Calculated properties

| Compound | System | Functional | Remark | Result |
|---|---|---|---|---|
| MoOCl4 adsorbed on Mo(110) precovered with 5.3 O per nm² | 1.12 nm² cell | rev-vdW-DF2 | this method missed its lab check on clean surfaces; the layer rearranges into a higher form than its reference, and a lower one may exist; an adsorbed state may be short-lived; it may split as it lands | adsorption energy (negative if bound) -4.96 eV; change in adsorption energy from the clean surface (positive if weaker) 1.11 eV |
| L12 Ag3In | r2SCAN-optimized geometry | r2SCAN + Boltzmann transport with a constant relaxation time | this method missed its lab check on Hall coefficients for a constant mean free path | ordinary weak-field Hall coefficient at 295 K (negative if electron-like) -0.222 ×10⁻¹⁰ m³/C |
| water-solvated [Ir(NH3)2(H2O)4]⁴⁺ cation | octahedral structure, 2S + 1 = 2 | ωB97M-V/SMD//B3LYP-D4 with no outer waters | - | lowest Wiberg bond order from Ir to ammonia 0.57; highest Wiberg bond order from Ir to ammonia 0.58; lowest Wiberg bond order from Ir to water 0.34; highest Wiberg bond order from Ir to water 0.54 |
| the aqueous equilibrium [VO2(OH)2]⁻ + H3PO4 ⇌ [VO2(H2PO4)(OH)]⁻ + H2O | ligand, in any protonation state: phosphate | ωB97M-V/C-PCM//B3LYP-D4 with no outer waters | not checked against measurements, and ωB97M-V/SMD's mean absolute error on binding constants is 8.1 log units | log10 of the equilibrium constant at 25 °C 5.7 |